At the binary-encounter-Bethe (BEB) theory on G0W0 levels//ωB97X-D3(BJ) level, gaseous CHF2CH2 (name: 2,2-difluoroethyl radical) (remark: not checked against measurements) shows a peak position of the electron-impact ionization cross section of 98 eV.
At the binary-encounter-Bethe (BEB) theory on G0W0 levels//ωB97X-D3(BJ) level, gaseous SiH3Br (name: bromosilane) (remark: not checked against measurements) shows a peak position of the electron-impact ionization cross section of 60 eV.
At the binary-encounter-Bethe (BEB) theory on G0W0 levels//ωB97X-D3(BJ) level, gaseous SnF(OH) (name: fluoro(hydroxo)tin) (remark: not checked against measurements) shows a peak position of the electron-impact ionization cross section of 84 eV.
At the binary-encounter-Bethe (BEB) theory on G0W0 levels//ωB97X-D3(BJ) level, gaseous P(SH)2 (name: bis(sulfanyl)phosphorus) (remark: not checked against measurements) shows a peak position of the electron-impact ionization cross section of 58 eV.
According to binary-encounter-Bethe (BEB) theory on G0W0 levels//ωB97X-D3(BJ), gaseous SO2Br (name: bromodioxosulfur) (remark: not checked against measurements) has a peak position of the electron-impact ionization cross section of 80 eV.
At the binary-encounter-Bethe (BEB) theory on G0W0 levels//ωB97X-D3(BJ) level, gaseous CCl3O (name: trichloromethoxy radical) (remark: not checked against measurements) shows a peak position of the electron-impact ionization cross section of 76 eV.
According to binary-encounter-Bethe (BEB) theory on G0W0 levels//ωB97X-D3(BJ), gaseous SbH2(OiPr) (name: dihydrido(isopropoxo)antimony) (remark: not checked against measurements) has a peak position of the electron-impact ionization cross section of 70 eV.
At the binary-encounter-Bethe (BEB) theory on G0W0 levels//ωB97X-D3(BJ) level, gaseous SiFI3 (name: fluorotriiodosilane) (remark: not checked against measurements) shows a peak position of the electron-impact ionization cross section of 58 eV.
According to binary-encounter-Bethe (BEB) theory on G0W0 levels//ωB97X-D3(BJ), gaseous SbCl (name: antimony monochloride) (remark: not checked against measurements) has a peak position of the electron-impact ionization cross section of 56 eV.
According to binary-encounter-Bethe (BEB) theory on G0W0 levels//ωB97X-D3(BJ), gaseous Al(OEt)3 (name: triethoxoaluminium) (remark: not checked against measurements) has a peak position of the electron-impact ionization cross section of 78 eV.
At the binary-encounter-Bethe (BEB) theory on G0W0 levels//ωB97X-D3(BJ) level, gaseous CF3CN (name: trifluoroacetonitrile) (remark: not checked against measurements) shows a peak position of the electron-impact ionization cross section of 109 eV.
According to binary-encounter-Bethe (BEB) theory on G0W0 levels//ωB97X-D3(BJ), gaseous GeCl3(OPh) (name: trichloro(phenoxy)germane) (remark: not checked against measurements) has a peak position of the electron-impact ionization cross section of 72 eV.
According to binary-encounter-Bethe (BEB) theory on G0W0 levels//ωB97X-D3(BJ), gaseous BeI (name: beryllium monoiodide) (remark: not checked against measurements) has a peak position of the electron-impact ionization cross section of 50 eV.